Calculated properties

PBEsol on r2SCAN+rVV10 geometries gives the short-circuited Rh/o-Hf0.5Zr0.5O2/Rh heterostructure (polar Pca2_1 phase, all layers (111)-oriented) (6 cation planes thick, ordered alloy, fcc Rh strained to fit the film, abrupt single-domain model, polarization counted from cubic fluorite, with 1/2 F added for each outermost cation at its top interface, polarized away from the top interface) (remark: not checked against measurements) a change in the top electron barrier on going from the stoichiometric to the off-stoichiometric interface of 0.05 eV.
PBEsol on r2SCAN+rVV10 geometries predicts that an orthorhombic (Pca2_1) ZrO2(111) ferroelectric capacitor with Ru(0001) electrodes at zero bias (6 cation planes thick, hcp Ru strained to fit the film, abrupt single-domain model, polarization counted from cubic fluorite, with 1/2 H added for each outermost cation at its top interface, polarized toward the top interface) (remark: not checked against measurements) has a change in the top electron barrier on going from the stoichiometric to the off-stoichiometric interface of -0.11 eV.
LDA on r2SCAN+rVV10 geometries gives tetragonal (P4mm) BaTiO3(001) sandwiched between short-circuited Pt(001) electrodes (17 cation planes, BaO termination, platinum (fcc) strained to fit the film, abrupt single-domain model, strontium replacing every outermost cation at the top interface, polarization pointing away from the top) (remark: not checked against measurements) a change in the top electron barrier on going from the stoichiometric to the off-stoichiometric interface of 0.27 eV.
RPBE on r2SCAN+rVV10 geometries predicts that an orthorhombic (Pca2_1) Hf0.5Zr0.5O2(001) ferroelectric capacitor with W(110) electrodes at zero bias (8 cation planes thick, ordered alloy, bcc W strained to fit the film, single domain, polarization counted from cubic fluorite, with Ga in place of all the outermost cations and 1/2 O removed for each outermost cation at its top interface, polarized toward the top interface) (remark: not checked against measurements; an interface reacted) has a change in the top electron barrier on going from the stoichiometric to the off-stoichiometric interface of -0.12 eV.
RPBE on r2SCAN+rVV10 geometries predicts that a shorted capacitor of polar (Pca21) ZrO2 (001) between W(110) electrodes (8 cation planes thick, bcc W strained to fit the film, abrupt single-domain model, polarization counted from cubic fluorite, with 1/2 O removed and 1/2 F added for each outermost cation at its top interface, polarized toward the top interface) (remark: not checked against measurements) has a change in the top electron barrier on going from the stoichiometric to the off-stoichiometric interface of -0.37 eV.
r2SCAN+rVV10 gives a ferroelectric Pca2_1 Hf0.5Zr0.5O2(001) film sandwiched between O-terminated IrO2(100) electrodes under short-circuit conditions (8 cation planes thick, ordered alloy, rutile IrO2 strained to fit the film, abrupt single-domain model, polarization counted from cubic fluorite, with 1/2 O added and 1/2 H added for each outermost cation at its top interface, polarized toward the top interface) (remark: not checked against measurements; sensitive to spin; the reference film became distorted at an interface) a change in the top electron barrier on going from the stoichiometric to the off-stoichiometric interface of 1.95 eV.
r2SCAN+rVV10 predicts that tetragonal (P4mm) PbTiO3(001) sandwiched between short-circuited Pt(001) electrodes (17 cation monolayers, TiO2 terminal planes, fcc Pt electrodes at the film's in-plane lattice, atomically sharp monodomain model, top-interface terminating cations all swapped for Al, P↑ (toward the top interface)) (remark: not checked against measurements; carriers spilled into the film in r2SCAN+rVV10, so barriers and fields reflect a pinned band edge, not the interface) has a change in the top electron barrier on going from the stoichiometric to the off-stoichiometric interface of -0.46 eV.
PBEsol on r2SCAN+rVV10 geometries predicts that a ferroelectric Pca2_1 Hf0.5Zr0.5O2(001) film sandwiched between O-terminated RuO2(100) electrodes under short-circuit conditions (8 cation planes thick, ordered alloy, rutile RuO2 strained to fit the film, abrupt single-domain model, polarization counted from cubic fluorite, with 1/2 N added for each outermost cation at its top interface, polarized toward the top interface) (remark: not checked against measurements; sensitive to spin; sensitive to spin in the reference capacitor; the reference film became distorted at an interface) has a change in the top electron barrier on going from the stoichiometric to the off-stoichiometric interface of 1.12 eV.
RPBE on r2SCAN+rVV10 geometries gives an orthorhombic (Pca2_1) Hf0.5Zr0.5O2(001) ferroelectric capacitor with Mo(110) electrodes at zero bias (8 cation planes thick, ordered alloy, bcc Mo strained to fit the film, abrupt single-domain model, polarization counted from cubic fluorite, with Ti in place of all the outermost cations at its top interface, polarized toward the top interface) (remark: not checked against measurements) a change in the top electron barrier on going from the stoichiometric to the off-stoichiometric interface of 0.65 eV.
LDA on r2SCAN+rVV10 geometries predicts that a ferroelectric Pca2_1 Hf0.5Zr0.5O2(001) film sandwiched between Ti-terminated TiN(111) electrodes under short-circuit conditions (8 cation planes thick, ordered alloy, rock-salt TiN strained to fit the film, single domain, polarization counted from cubic fluorite, with Sn in place of all the outermost cations at its top interface, polarized away from the top interface) (remark: not checked against measurements; an interface reacted; the film became distorted at an interface; the reference film became distorted at an interface) has a change in the top electron barrier on going from the stoichiometric to the off-stoichiometric interface of 1.59 eV.
PBEsol on r2SCAN+rVV10 geometries predicts that the short-circuited TiN(111)/wz-Al0.67Sc0.33N(0001)/TiN(111) heterostructure with each electrode terminated by its Ti plane (8 cation planes thick, ordered alloy with zigzag chains of the rarer cation, rock-salt TiN strained to fit the film, single domain, with In in place of all the outermost cations at its top interface, polarized away from the top interface) (remark: not checked against measurements; the electrode is strained by up to 5.6%; an interface reacted) has a change in the top electron barrier on going from the stoichiometric to the off-stoichiometric interface of 1.01 eV.
r2SCAN+rVV10 predicts that a shorted capacitor of polar (Pca21) HfO2 (001) between Ti-ended TiN(111) electrodes (8 cation planes thick, rock-salt TiN strained to fit the film, abrupt single-domain model, polarization counted from cubic fluorite, with 1 O added for each outermost cation at its top interface, polarized toward the top interface) (remark: not checked against measurements) has a change in the top electron barrier on going from the stoichiometric to the off-stoichiometric interface of -0.45 eV.
r2SCAN+rVV10 gives a wurtzite Al0.67Sc0.33N(0001) capacitor with short-circuited Mo(110) electrodes (8 cation planes thick, ordered alloy with zigzag chains of the rarer cation, bcc Mo strained to fit the film, single domain, with Y in place of all the outermost cations at its top interface, polarized toward the top interface) (remark: not checked against measurements; an interface reacted) a change in the top electron barrier on going from the stoichiometric to the off-stoichiometric interface of 0.34 eV.
PBEsol on r2SCAN+rVV10 geometries gives WZ AlN(0001) between (0001)-oriented ruthenium plates with no voltage across them (8 cation planes thick, hcp Ru strained to fit the film, abrupt single-domain model, with 1/3 H added for each outermost cation at its top interface, polarized away from the top interface) (remark: not checked against measurements; sensitive to the k-mesh; sensitive to the k-mesh in the reference capacitor) a change in the top electron barrier on going from the stoichiometric to the off-stoichiometric interface of 0.05 eV.